[r2SCAN+rVV10] bare InAs(110), surface As atom (bonded to 3 In, and to Zn of the adsorbate; 0.3 Å below the adsorbate-free surface's top heavy atom) beside the adsorbed product of the step ZnEt2 → ZnEt* + Et*, coverage 0.64 per nm² (remark: the product may have lower forms): shortest As–In bond length = 2.62 angstrom, longest As-In bond distance = 2.80 angstrom, bond length between surface As and adsorbate Zn = 2.33 angstrom